Calculated properties

| Compound | Symmetry | Functional | Optical permittivity ε_opt | expt. |
|---|---|---|---|---|
| chalcopyrite CuGaS2 | I-42d | PBE0 | 6.26 | electronic permittivity 6.15 (298 K) |
| BaGa2O8Si2 | C2/c | revPBE+D3 | 2.84 | - |